Simulation summary

Ti6AuIn (space group Pm-3); PBEsol; Allen–Dynes logarithmic average frequency: 21.6 meV; London penetration depth λL in the clean limit: 81 nm; superconducting coherence length in the clean limit: 103 nm; relative width of the superconducting gap distribution on the Fermi surface: 47 %; λep⟨(ħω)²⟩: 289 meV²